Calculated properties

formula, symmetry, system, functional, result
Sr2ZnO3, Pnma, "+2% biaxial strain in the (100) plane, other dimensions held", DFT-PBEsol, lowest optical phonon frequency at Γ (imaginary shown as negative) 55.71 1/cm; mean high-frequency relative permittivity 4.166; orientationally averaged refractive index in the long-wavelength limit 2.041
PdSnF6, R-3m, -, PBEsol0, calculated lowest direct band-gap energy E_dir 2.992 eV